First-principles data

At the PBEsol ΔSCF on r2SCAN+rVV10 geometries level, an N atom (bonded to 2 C and Si) of intact adsorbed SiH(NMe2)3 on clean monoclinic HfO2(-111) surface (surface concentration Γ = 0.76 nm⁻²) (remark: not checked against measurements) shows a core-level N 1s binding-energy shift (relative to N bonded to 2 C and Si in gaseous SiH(NMe2)3) of -0.36 eV.
At the PBEsol ΔSCF on r2SCAN+rVV10 geometries level, an N atom (in C10H24N3W; bonded to 2 C and W) of the adsorbed product of the step O-H* + W(NtBu)2(NMe2)2 → O-W(NtBu)2(NMe2)* + HNMe2 on hydroxylated α-Al2O3(0001), with 15.3 bridging OH per nm² (coverage 0.73 per nm²) (remark: not checked against measurements; the product may have lower forms) shows a core-level N 1s binding-energy shift (relative to N bonded to 2 C and W in gaseous W(NtBu)2(NMe2)2) of -1.68 eV.
According to r2SCAN ΔSCF on HSE06 geometries, an N atom (bonded to 3 Si at 1.76 to 1.86 Å; 5.2 Å from the defect's centre; 0.1 Å into the amorphous Si3N4 from the interface) at interstitial H (charge +1; 0.4 Å into the Si from the interface) in a stack of Si3N4 layer on the (001) surface of silicon (remark: atoms' shifts narrowly missed their lab check; one small model of the interface) has a core-level N 1s binding-energy shift (relative to the same atom without the defect) of 0.24 eV.
According to PBEsol ΔSCF on r2SCAN geometries, Be on B's site next to Be on B's site in BN (space group F-43m) (charge 0, atom: N with 3 B at 1.52 to 1.54 Å and 1 Be at 1.62 Å, 1.6 Å from the defect) (remark: such values missed their lab check; the ground state's spin is unsure; less sure, as charge may have moved towards the hole) has a core-level N 1s binding-energy shift (relative to the perfect crystal) of -1.19 eV.
At the HSE06 ΔSCF on r2SCAN+rVV10 geometries level, an N atom (in C10H31N5Ta; bonded to 2 C and Ta; one of 3 alike) of reacted Ta(NMe2)5 (turned into C10H31N5Ta (with H from the slab, on Ga and O)) on a-InGaZnO4 (6.9 OH/nm²) (surface concentration Γ = 0.86 nm⁻²) (remark: not checked against measurements; one small patch, and a learned potential made the glass; the surface is metastable, as it has a lower form; other products may be lower) shows a core-level N 1s binding-energy shift (relative to N bonded to 2 C and Ta in gaseous Ta(NMe2)5, a mean over 5 such atoms) of 0.10 eV.
According to r2SCAN ΔSCF on r2SCAN+rVV10 geometries, an N atom (bonded to 2 H and N, and to Cu of the surface) of intact adsorbed tBuNHNH2 on pristine copper (111) substrate (surface concentration Γ = 1.14 nm⁻²) (remark: not checked against measurements) has a core-level N 1s binding-energy shift (relative to N bonded to 2 H and N in gaseous tBuNHNH2, after adding the adsorbate-free surface's work function) of 0.25 eV, an initial-state part of the N 1s shift (relative to N bonded to 2 H and N in gaseous tBuNHNH2, after adding the adsorbate-free surface's work function) of 3.18 eV and a final-state (screening) part of the N 1s shift (relative to N bonded to 2 H and N in gaseous tBuNHNH2, after adding the adsorbate-free surface's work function) of -2.93 eV.
At the HSE06 ΔSCF on r2SCAN+rVV10 geometries level, an N atom (in C12H29N3Ta; bonded to C and Ta, and to Zr of the surface) of the adsorbed product of the step O-H* + Ta(NtBu)(NEt2)3 → O-Ta(NtBu)(NEt2)2* + HNEt2 on (-111)-oriented monoclinic ZrO2 after surface hydroxylation (4.5 × 10¹⁴ OH/cm² in bridging sites) (surface concentration Γ = 0.75 nm⁻²) (remark: not checked against measurements; the product may have lower forms) shows a core-level N 1s binding-energy shift (relative to N bonded to C and Ta in gaseous Ta(NtBu)(NEt2)3) of -0.60 eV.
At the r2SCAN ΔSCF on r2SCAN+rVV10 geometries level, an N atom (bonded to 2 H and C, and to In of the surface; donating an H bond to O) of intact adsorbed aniline on bare bixbyite In2O3(111) (coverage 0.56 per nm²) (remark: not checked against measurements) shows a core-level N 1s binding-energy shift (relative to N bonded to 2 H and C in gaseous aniline) of 0.15 eV, an initial-state part of the N 1s shift (relative to N bonded to 2 H and C in gaseous aniline) of 1.71 eV and a final-state (screening) part of the N 1s shift (relative to N bonded to 2 H and C in gaseous aniline) of -1.56 eV.
According to PBEsol ΔSCF on r2SCAN+rVV10 geometries, an N atom (in Cl2H3N2Si; bonded to H, N and Si) of the adsorbed product of the step N-SiCl3* + N2H4 → N-SiCl2(NHNH2)* + HCl (earlier: SiCl4 binds at N-H and loses Cl as HCl) on β-Si3N4(0001) with 6.0 NH2 and 6.0 NH per nm² (coverage 0.67 per nm²) (remark: not checked against measurements; the product may have lower forms) has a core-level N 1s binding-energy shift (relative to N bonded to 2 H and N in gaseous N2H4) of -1.98 eV.
At the HSE06 ΔSCF level, an N atom (bonded to 3 Si at 1.74 to 1.80 Å; 1.5 Å from the defect's centre; 4.6 Å into the amorphous Si2N2O from the interface) at an N vacancy (charge +1; 4.6 Å into the amorphous Si2N2O from the interface) in a stack of Si2N2O layer on the (001) surface of silicon (remark: atoms' shifts narrowly missed their lab check; one small model of the interface) shows a core-level N 1s binding-energy shift (relative to the same atom without the defect) of 1.13 eV.
At the HSE06 ΔSCF on r2SCAN+rVV10 geometries level, an N atom (in C6H6N; bonded to H and C, and to 2 La of the surface) of the adsorbed product of the step OH* + aniline → NHPh* + H2O on hydroxylated hexagonal La2O3(0001) surface at a coverage of 10.0 OH nm⁻² (surface concentration Γ = 0.83 nm⁻²) (remark: not checked against measurements; one of several forms of this termination; the surface is metastable, as it has a lower form; the product may have lower forms; a little less sure, as it converged slowly) shows a core-level N 1s binding-energy shift (relative to N bonded to 2 H and C in gaseous aniline) of -4.49 eV.
According to r2SCAN ΔSCF on HSE06 geometries, an N atom (bonded to 2 Si at 1.69 to 1.75 Å and 1 Al at 1.76 Å; bonded to the added Al; 3.0 Å into the amorphous Si3N4 from the interface) at a Si dangling bond (backed by three N) with Al in place of the Si (charge 0; 1.8 Å into the amorphous Si3N4 from the interface) in a stack of SiO2/Si3N4 interface (remark: atoms' shifts narrowly missed their lab check; one small model of the interface) has a core-level N 1s binding-energy shift (relative to the mean line inside the amorphous Si3N4 without the defect) of -0.45 eV.
According to HSE06 ΔSCF, an N atom (bonded to 4 Ga at 1.91 to 2.00 Å; 2.0 Å from the defect's centre; 1.5 Å into the GaN from the interface at the Ga face (0001) of GaN) at a Ga dangling bond (backed by three N) (charge 0; spin moment 1 μB; 0.7 Å into the GaN from the interface at the Ga face (0001) of GaN) in a stack of (0001) GaN capped with HfO2 (remark: atoms' shifts narrowly missed their lab check; one small model of the interface; the mean of any spin-split line) has a core-level N 1s binding-energy shift (relative to the same atom without the defect) of -0.09 eV.
At the r2SCAN ΔSCF on r2SCAN+rVV10 geometries level, an N atom (in C8H24N4Ta; bonded to 2 C and Ta, and to Si of the surface) of reacted Ta(NMe2)5 (split into C8H24N4Ta (on Co and Si) and C2H6N (on Si)) on bare CoSi2(111), ending in a Si-Co-Si trilayer (coverage 0.91 per nm²) (remark: not checked against measurements; other products may be lower) shows a core-level N 1s binding-energy shift (relative to N bonded to 2 C and Ta in gaseous Ta(NMe2)5, a mean over 5 such atoms, after adding the adsorbate-free surface's work function) of 1.18 eV, an initial-state part of the N 1s shift (relative to N bonded to 2 C and Ta in gaseous Ta(NMe2)5, a mean over 5 such atoms, after adding the adsorbate-free surface's work function) of 3.10 eV and a final-state (screening) part of the N 1s shift (relative to N bonded to 2 C and Ta in gaseous Ta(NMe2)5, a mean over 5 such atoms, after adding the adsorbate-free surface's work function) of -1.92 eV.
At the HSE06 ΔSCF on r2SCAN+rVV10 geometries level, an N atom (bonded to 2 C and Sn, and to Ge of the surface; one of 2 alike) of intact adsorbed Sn(NMe2)4 on bare Ge(100), with buckled dimers (p(2×2)) (coverage 0.78 per nm²) (remark: not checked against measurements; at best metastable, as a reacted form is lower; less sure, as electrons probably drifted into a level that the hole pulls down) shows a core-level N 1s binding-energy shift (relative to N bonded to 2 C and Sn in gaseous Sn(NMe2)4) of 0.65 eV.
At the HSE06 ΔSCF on r2SCAN+rVV10 geometries level, an N atom (in C10H31N5Ta; bonded to H, 2 C and Ta) of reacted Ta(NMe2)5 (turned into C10H31N5Ta (with H from the slab, on O)) on hydroxylated (001) face of anatase-phase TiO2 bearing 4.7 terminal OH groups per square nanometer (surface concentration Γ = 0.78 nm⁻²) (remark: not checked against measurements; the real surface's full reconstruction is left out; other products may be lower) shows a core-level N 1s binding-energy shift (relative to N bonded to 2 C and Ta in gaseous Ta(NMe2)5, a mean over 5 such atoms) of 2.06 eV.